First-principles data

When hafnium at the aluminum position next to an aluminum monovacancy in corundum (alumina) (charge +2, spin 2, about C1 symmetry, nucleus: O with 4 Al at 1.87 to 1.98 Å, 4.84 Å from the atom with the most spin) is calculated with HSE06 (remark: the ground state is unsure), the isotropic hyperfine interaction with the oxygen-17 nucleus is -7.43 MHz, the A_dip(¹⁷O) (A∥ = A_iso + 2A_dip) is -5.87 MHz, the oxygen-17 quadrupole coupling constant (QCC) is 3.11 MHz, the η_Q is 0.71, the Voronoi spin population of the atom is 0.133 electrons and the N_s↑ − N_s↓ in the atom's PAW sphere is 0.005 electrons. When silicon at the hafnium position next to yttrium at the hafnium position in ferroelectric orthorhombic hafnium oxide (charge 0, spin 1/2, about C1 symmetry, nucleus: O with 3 Hf at 2.08 to 2.22 Å and 1 O at 2.19 Å, 2.19 Å from the atom with the most spin) is calculated with HSE06 (remark: a lower, rearranged state exists; the electron may be partly the host's own), the isotropic hyperfine interaction with the oxygen-17 nucleus is -65.8 MHz, the A_dip(¹⁷O) (A∥ = A_iso + 2A_dip) is -57.2 MHz, the oxygen-17 quadrupole coupling constant (QCC) is -4.24 MHz, the η_Q is 0.15, the Voronoi spin population of the atom is 0.345 electrons and the N_s↑ − N_s↓ in the atom's PAW sphere is 0.010 electrons.